Computed values

Co8CuIrAl10 in P2/m by MS1 (remark: doubtful: it includes the strain energy of another functional's geometry) => ΔH<sub>mix</sub> relative to Co<sub>4</sub>CuAl<sub>5</sub> (R-3m) and Co<sub>4</sub>IrAl<sub>5</sub> (R-3m) -4.969 meV atom⁻¹